Simulation summary

Calculations on La on Zr's site next to Ta on Zr's site in monoclinic ZrO2 [P21/c] (charge +1, spin 1/2, about C1 symmetry, nucleus: O with 1 Ta at 2.02 Å, 1 Zr at 2.08 Å, 1 O at 2.09 Å and 1 La at 2.40 Å, 2.09 Å from the atom with the most spin) with r2SCAN on HSE06 geometries (remark: a lower, rearranged state exists) yield a ¹⁷O NQCC of -5.60 MHz and a Voronoi spin population of the atom of 0.380 electrons.

Calculations on La on Hf's site next to Nb on Hf's site in monoclinic HfO2 [P21/c] (charge -1, spin 1/2, about C1 symmetry, nucleus: O with 3 Hf at 2.07 to 2.32 Å, 1 Nb at 2.27 Å and 1 O at 2.37 Å, 2.27 Å from the atom with the most spin) with PBEsol on HSE06 geometries (remark: the sign means little, as η is near 1) yield a ¹⁷O NQCC of 1.23 MHz.

With PBEsol on HSE06 geometries, we obtain for aluminum-site bismuth in alpha-Al2O3 [R-3c] (charge +1, spin 1/2, about C3 symmetry, nucleus: O with 3 Al at 1.84 to 1.98 Å and 1 Bi at 2.08 Å, 2.08 Å from the atom with the most spin, mean of 3 alike) (remark: the sign means little, as η is near 1) a ¹⁷O NQCC of 2.51 MHz.